{"formula": "LaZn4Ga2", "sg": "No. 65", "xc": "DFT-r2SCAN", "remark": "metallic, and in good metals electrons carry most of the heat", "bulk-to-shear modulus ratio": 1.88, "longitudinal sound velocity [km s⁻¹]": 4.40, "shear wave velocity [km s⁻¹]": 2.45, "average sound velocity [km s⁻¹]": 2.73, "characteristic Debye temperature Θ [K]": 310, "lower limit of lattice thermal conductivity [W m⁻¹ K⁻¹]": 0.75}
{"formula": "AgCrTiS4", "sg": "No. 10", "xc": "DFT-r2SCAN", "bulk-to-shear modulus ratio": 2.98, "longitudinal sound velocity [km s⁻¹]": 4.56, "shear wave velocity [km s⁻¹]": 2.19, "average sound velocity [km s⁻¹]": 2.47, "characteristic Debye temperature Θ [K]": 276, "lower limit of lattice thermal conductivity [W m⁻¹ K⁻¹]": 0.70}
{"formula": "MnCoGa2", "sg": "No. 139", "xc": "DFT-r2SCAN", "remark": "metallic, and in good metals electrons carry most of the heat", "bulk-to-shear modulus ratio": 1.80, "longitudinal sound velocity [km s⁻¹]": 5.30, "shear wave velocity [km s⁻¹]": 2.99, "average sound velocity [km s⁻¹]": 3.33, "characteristic Debye temperature Θ [K]": 420, "lower limit of lattice thermal conductivity [W m⁻¹ K⁻¹]": 1.1}
{"formula": "Ba2NiRhO6", "sg": "No. 225", "xc": "r2SCAN+U", "bulk-to-shear modulus ratio": 1.88, "longitudinal sound velocity [km s⁻¹]": 5.90, "shear wave velocity [km s⁻¹]": 3.29, "average sound velocity [km s⁻¹]": 3.66, "characteristic Debye temperature Θ [K]": 465, "lower limit of lattice thermal conductivity [W m⁻¹ K⁻¹]": 1.3}
{"formula": "EuCu", "sg": "Pm-3m", "xc": "DFT-r2SCAN", "remark": "metallic, and in good metals electrons carry most of the heat", "bulk-to-shear modulus ratio": 2.03, "longitudinal sound velocity [km s⁻¹]": 3.01, "shear wave velocity [km s⁻¹]": 1.64, "average sound velocity [km s⁻¹]": 1.83, "characteristic Debye temperature Θ [K]": 190, "lower limit of lattice thermal conductivity [W m⁻¹ K⁻¹]": 0.43}
{"formula": "Ni5Si3", "sg": "I4cm", "xc": "DFT-r2SCAN", "remark": "metallic, and in good metals electrons carry most of the heat", "bulk-to-shear modulus ratio": 3.55, "longitudinal sound velocity [km s⁻¹]": 5.96, "shear wave velocity [km s⁻¹]": 2.70, "average sound velocity [km s⁻¹]": 3.04, "characteristic Debye temperature Θ [K]": 403, "lower limit of lattice thermal conductivity [W m⁻¹ K⁻¹]": 1.3}
{"formula": "Hf2NiSi", "sg": "No. 11", "xc": "DFT-r2SCAN", "remark": "metallic, and in good metals electrons carry most of the heat", "bulk-to-shear modulus ratio": 2.00, "longitudinal sound velocity [km s⁻¹]": 4.91, "shear wave velocity [km s⁻¹]": 2.69, "average sound velocity [km s⁻¹]": 3.00, "characteristic Debye temperature Θ [K]": 348, "lower limit of lattice thermal conductivity [W m⁻¹ K⁻¹]": 0.87}
{"formula": "Ag2MgSiSe3S", "sg": "No. 8", "xc": "DFT-r2SCAN", "bulk-to-shear modulus ratio": 3.54, "longitudinal sound velocity [km s⁻¹]": 4.08, "shear wave velocity [km s⁻¹]": 1.85, "average sound velocity [km s⁻¹]": 2.08, "characteristic Debye temperature Θ [K]": 214, "lower limit of lattice thermal conductivity [W m⁻¹ K⁻¹]": 0.52}
{"formula": "Zr7Rh3", "sg": "P63mc", "xc": "DFT-r2SCAN", "remark": "metallic, and in good metals electrons carry most of the heat", "bulk-to-shear modulus ratio": 3.47, "longitudinal sound velocity [km s⁻¹]": 4.56, "shear wave velocity [km s⁻¹]": 2.08, "average sound velocity [km s⁻¹]": 2.34, "characteristic Debye temperature Θ [K]": 254, "lower limit of lattice thermal conductivity [W m⁻¹ K⁻¹]": 0.64}
{"formula": "LaFe2GeP", "sg": "I4mm", "xc": "DFT-r2SCAN", "remark": "metallic, and in good metals electrons carry most of the heat", "bulk-to-shear modulus ratio": 1.57, "longitudinal sound velocity [km s⁻¹]": 4.91, "shear wave velocity [km s⁻¹]": 2.88, "average sound velocity [km s⁻¹]": 3.19, "characteristic Debye temperature Θ [K]": 367, "lower limit of lattice thermal conductivity [W m⁻¹ K⁻¹]": 0.89}
{"formula": "In2GaAs3", "sg": "No. 119", "xc": "r2SCAN+rVV10", "bulk-to-shear modulus ratio": 1.94, "longitudinal sound velocity [km s⁻¹]": 4.42, "shear wave velocity [km s⁻¹]": 2.44, "average sound velocity [km s⁻¹]": 2.72, "characteristic Debye temperature Θ [K]": 273, "lower limit of lattice thermal conductivity [W m⁻¹ K⁻¹]": 0.59}
{"formula": "Ni6CuGa5", "sg": "No. 65", "xc": "DFT-r2SCAN", "remark": "metallic, and in good metals electrons carry most of the heat", "bulk-to-shear modulus ratio": 4.45, "longitudinal sound velocity [km s⁻¹]": 5.06, "shear wave velocity [km s⁻¹]": 2.10, "average sound velocity [km s⁻¹]": 2.38, "characteristic Debye temperature Θ [K]": 311, "lower limit of lattice thermal conductivity [W m⁻¹ K⁻¹]": 1.0}
{"formula": "CaYMg17", "sg": "R3m", "xc": "DFT-r2SCAN", "remark": "metallic, and in good metals electrons carry most of the heat", "bulk-to-shear modulus ratio": 1.40, "longitudinal sound velocity [km s⁻¹]": 6.21, "shear wave velocity [km s⁻¹]": 3.76, "average sound velocity [km s⁻¹]": 4.16, "characteristic Debye temperature Θ [K]": 427, "lower limit of lattice thermal conductivity [W m⁻¹ K⁻¹]": 0.91}
{"formula": "MgP2O6", "sg": "C2/c", "xc": "DFT-r2SCAN", "bulk-to-shear modulus ratio": 1.51, "longitudinal sound velocity [km s⁻¹]": 7.42, "shear wave velocity [km s⁻¹]": 4.40, "average sound velocity [km s⁻¹]": 4.87, "characteristic Debye temperature Θ [K]": 647, "lower limit of lattice thermal conductivity [W m⁻¹ K⁻¹]": 1.8}
{"formula": "(VO)2F4·3H2O", "sg": "No. 15", "xc": "r2SCAN+U+rVV10", "bulk-to-shear modulus ratio": 1.76, "longitudinal sound velocity [km s⁻¹]": 4.92, "shear wave velocity [km s⁻¹]": 2.80, "average sound velocity [km s⁻¹]": 3.11, "characteristic Debye temperature Θ [K]": 442, "lower limit of lattice thermal conductivity [W m⁻¹ K⁻¹]": 1.3}
{"formula": "AgCN4H4", "sg": "No. 2", "xc": "r2SCAN+rVV10", "bulk-to-shear modulus ratio": 3.13, "longitudinal sound velocity [km s⁻¹]": 3.78, "shear wave velocity [km s⁻¹]": 1.79, "average sound velocity [km s⁻¹]": 2.01, "characteristic Debye temperature Θ [K]": 284, "lower limit of lattice thermal conductivity [W m⁻¹ K⁻¹]": 0.92}
{"formula": "MgZr2Ga2", "sg": "P4/mbm", "xc": "DFT-r2SCAN", "remark": "metallic, and in good metals electrons carry most of the heat", "bulk-to-shear modulus ratio": 1.51, "longitudinal sound velocity [km s⁻¹]": 5.76, "shear wave velocity [km s⁻¹]": 3.42, "average sound velocity [km s⁻¹]": 3.78, "characteristic Debye temperature Θ [K]": 420, "lower limit of lattice thermal conductivity [W m⁻¹ K⁻¹]": 0.97}
{"formula": "Nb3VMn4", "sg": "P4/mmm", "xc": "DFT-r2SCAN", "remark": "metallic, and in good metals electrons carry most of the heat", "bulk-to-shear modulus ratio": 1.94, "longitudinal sound velocity [km s⁻¹]": 5.55, "shear wave velocity [km s⁻¹]": 3.07, "average sound velocity [km s⁻¹]": 3.42, "characteristic Debye temperature Θ [K]": 419, "lower limit of lattice thermal conductivity [W m⁻¹ K⁻¹]": 1.1}
{"formula": "Ca2Ge3O8", "sg": "C2/m", "xc": "DFT-r2SCAN", "bulk-to-shear modulus ratio": 2.32, "longitudinal sound velocity [km s⁻¹]": 7.07, "shear wave velocity [km s⁻¹]": 3.70, "average sound velocity [km s⁻¹]": 4.14, "characteristic Debye temperature Θ [K]": 544, "lower limit of lattice thermal conductivity [W m⁻¹ K⁻¹]": 1.6}
{"formula": "CdAl4Sb4S", "sg": "No. 160", "xc": "r2SCAN+rVV10", "bulk-to-shear modulus ratio": 1.98, "longitudinal sound velocity [km s⁻¹]": 4.70, "shear wave velocity [km s⁻¹]": 2.58, "average sound velocity [km s⁻¹]": 2.88, "characteristic Debye temperature Θ [K]": 281, "lower limit of lattice thermal conductivity [W m⁻¹ K⁻¹]": 0.59}
{"formula": "VPd6In", "sg": "No. 123", "xc": "DFT-r2SCAN", "remark": "metallic, and in good metals electrons carry most of the heat", "bulk-to-shear modulus ratio": 2.78, "longitudinal sound velocity [km s⁻¹]": 4.80, "shear wave velocity [km s⁻¹]": 2.37, "average sound velocity [km s⁻¹]": 2.66, "characteristic Debye temperature Θ [K]": 319, "lower limit of lattice thermal conductivity [W m⁻¹ K⁻¹]": 0.86}
{"formula": "Zn8TeSe7", "sg": "No. 216", "xc": "DFT-r2SCAN", "bulk-to-shear modulus ratio": 2.14, "longitudinal sound velocity [km s⁻¹]": 4.37, "shear wave velocity [km s⁻¹]": 2.34, "average sound velocity [km s⁻¹]": 2.62, "characteristic Debye temperature Θ [K]": 272, "lower limit of lattice thermal conductivity [W m⁻¹ K⁻¹]": 0.61}
{"formula": "rubidium tetrabromozincate", "sg": "No. 14", "xc": "r2SCAN+rVV10", "bulk-to-shear modulus ratio": 2.57, "longitudinal sound velocity [km s⁻¹]": 2.46, "shear wave velocity [km s⁻¹]": 1.25, "average sound velocity [km s⁻¹]": 1.40, "characteristic Debye temperature Θ [K]": 128, "lower limit of lattice thermal conductivity [W m⁻¹ K⁻¹]": 0.26}
{"formula": "Sr5TeSe4", "sg": "I4/m", "xc": "r2SCAN+rVV10", "bulk-to-shear modulus ratio": 1.53, "longitudinal sound velocity [km s⁻¹]": 4.23, "shear wave velocity [km s⁻¹]": 2.50, "average sound velocity [km s⁻¹]": 2.77, "characteristic Debye temperature Θ [K]": 261, "lower limit of lattice thermal conductivity [W m⁻¹ K⁻¹]": 0.51}